First-principles data

We ran DFT-LDA on orthorhombic YSc₃As₃S (Amm2) (remark: doubtful: it includes the strain energy of another functional's geometry) and found that its energy of mixing from Sc4As3S and Y4As3S in the Cmmm structure is 11.30 meV/atom.